DFT results

Compound  Functional  Remark  Result
gaseous Rh(OH)Cl2  PW6B95-D3(BJ)//ωB97X-D3(BJ)  a ground state's spin is unsure  triplet energy relative to the singlet state 5.3 kJ/mol
gaseous Mo(OC6H5)(N(CH3)2)3  PW6B95-D3(BJ)//ωB97X-D3(BJ)  -  triplet energy relative to the singlet state 24.3 kJ/mol
gaseous RuBrCl3  PW6B95-D3(BJ)//ωB97X-D3(BJ)  a ground state's spin is unsure  triplet energy relative to the singlet state 25.2 kJ/mol; energy of the quintet relative to the singlet 21.8 kJ/mol
gaseous NbH(CO)4  PW6B95-D3(BJ)//ωB97X-D3(BJ)  -  triplet energy relative to the singlet state 44.9 kJ/mol